Calculated properties

r²SCAN predicts that As at the Ga site near the In₀.₅Ga₀.₅As(110) interface with Al₂O₃ on top (d = 9.1 Å from interface 2 into In₀.₅Ga₀.₅As, bottom (110) face of In₀.₅Ga₀.₅As facing Al₂O₃, 4-fold As coordination) (remark: one site in one model; one charge is only metastable; the same calculation in HSE06 missed its lab check) has a transition level above valence band of In0.5Ga0.5As (+2/+1) of -0.07 eV and a transition level above valence band of In0.5Ga0.5As (+1/0) of 0.30 eV.